At the the Bethe-Salpeter equation (on r2SCAN's bands, from G0W0's gap) level, perovskite KMgF3 (gap: G0W0) shows a calculated photon energy of the first bright exciton (counted from G0W0's gap) of 11.13 eV.